Calculated properties

VPt₄Zn₃ (P4/mmm) was studied in r2SCAN, where its atomic volume equals 14.2 Å³ per atom.

Within r²SCAN+rVV10, BaIn₂Sb₂ (R-3m) is found to have an atomic volume of 35.3 Å³ per atom.